First-principles data

Sn2Fe3Ge (space group P6/mmm) was studied in GGA-PBEsol, where its K_0 equals 136 GPa.
Within the study of a defect (r2SCAN, against HSE06's band edges), N on O's site in ZrOS (space group P213) is found to have a defect formation energy E_f (E_F at midgap, most favorable chemical potentials) of 0.84 eV.
Within r²SCAN, PdGeSe (space group P213) is found to have a K_0 of 109 GPa.
Within r2SCAN+rVV10, Th2As2S (space group Pnma) is found to have a cell volume per atom of 25.7 Å^3/atom.